When Ni₇Co₅B₄ (P1) is calculated with GGA-PBEsol, the net spin moment is 0.39 μ_B/atom.
When CrBa₂O₃F (P4/nmm) is calculated with HISS, the largest single-site spin moment (m_max) is 2.520 Bohr magnetons.
When Au₂InSb (112̄0) (R3̄m) (6.3 Å thick film) is calculated with PET-OMAD-S (machine-learned potential) (remark: doubtful: the cell's symmetry or starting geometry may have kept it from a lower structure), the surface energy is 0.70 J m-2.
When In₄CdSb₄S (R3m) is calculated with GGA-PBEsol (remark: without LO-TO splitting), the highest phonon wavenumber at q = 0 (without LO–TO splitting) is 287 1/cm.
We ran r²SCAN on Ga substituting for Au (12-fold site) in CaAu6Ge2 (P4/mmm) (1 in 24) and found that its density of states within about 0.4 eV of the Fermi energy is 0.296 states/eV per atom.
We ran optB88-vdW on Mo₈CP₃ (P422) (remark: doubtful: it includes the strain energy of another functional's geometry) and found that its E_f is -0.10 eV/atom.
When the Se_Te defect (site 5 of 5) in La₂Te₅ (P2₁/m) (on 1 of 20 sublattice sites) is calculated with r2SCAN+D3(BJ), the density of states within about 0.4 eV of the Fermi energy is 0.226 states/eV per atom.
We ran MACE-MPA-0 (machine-learned potential) on Ca2SnTe3 (Immm) and found that its volume is 33.2 Å³/atom.
We ran r2SCAN+rVV10 on the Sb_Au⁰ defect in AuNi₃Sb₈ (R3̄) (48-atom simulation cell, with respect to the elemental phases) and found that its formation enthalpy is 0.80 eV.
When Pd₂Mo₂VTi (Imma) is calculated with GGA-PBEsol, the bulk elastic modulus is 214 GPa.
When the Sb_Ge defect in In₂Na₂GeSe₆ (Cc) (on 1 of 4 sublattice sites) is calculated with LDA (remark: doubtful: it includes the strain energy of another functional's geometry), the ΔE_sub is 1.25 eV.
We ran r²SCAN on the Ga_Sb⁰ defect in Ga₂SbBi (P4̄m2) (supercell size: 32 atoms) and found that its calculated HOMO-LUMO gap is 0.000 eV.